{"compound": "MgZn₄Se₅", "space_group": "No. 82", "method": "DFT (PBEsol)", "electron band mass [m_0]": 0.11}
{"compound": "CaSiP2O8", "space_group": "C2/m", "method": "r2SCAN+D3(BJ)-ATM", "remark": "doubtful", "direction-averaged hole mass mh (harmonic mean) [m_0]": 1.746}
{"compound": "RbLiWO₄", "space_group": "No. 82", "method": "hybrid DFT (HSE06)", "lowest zone-center optical phonon frequency (negative if imaginary) [1/cm]": 57.92}
{"compound": "Hf3NbCN3", "space_group": "Amm2", "method": "MACE-MPA-0 (machine-learned potential)", "mean atomic volume [Å³ per atom]": 11.6}
{"compound": "FrBiCl₆", "space_group": "No. 148", "method": "DFT (PBEsol)", "Voigt–Reuss–Hill shear modulus [GPa]": 2.98, "aggregate Young's modulus Y (VRH) [GPa]": 7.98, "elastic constant C11 [GPa]": 12.69, "elastic constant C12 [GPa]": 5.17, "elastic constant C13 [GPa]": 4.03}
{"compound": "SnGe6Si", "space_group": "P3m1", "method": "PET-MAD-S 1.6 (machine-learned potential)", "lowest zone-center optical phonon frequency (negative if imaginary) [1/cm]": 42.76}
{"compound": "K2TaNb5O16", "space_group": "P1", "method": "SevenNet-0 (machine-learned potential)", "bulk modulus B [GPa]": 81}
{"compound": "Zn₃CdO₂S₂", "space_group": "No. 5", "system": "biaxially strained by +3% in the (001) plane", "method": "DFT (PBEsol)", "remark": "doubtful", "static dielectric constant ε0": 11.7}
{"compound": "PbGe₄S₂Se₃", "space_group": "No. 160", "method": "hybrid DFT (HSE06)", "ΔEf [eV atom⁻¹]": -0.23}
{"compound": "Nb6MoW3", "space_group": "Amm2", "method": "SG4", "average DOS within approximately ±0.2 eV of the Fermi level [states/eV per atom]": 0.797}
{"compound": "Ba₂SnPbO₆", "space_group": "No. 225", "method": "sX-LDA", "electron band mass [m_0]": 0.16}
{"compound": "Ba₂TaNbO₇", "space_group": "No. 8", "method": "SG4", "direction-averaged hole mass mh (harmonic mean) [m_0]": 2.708}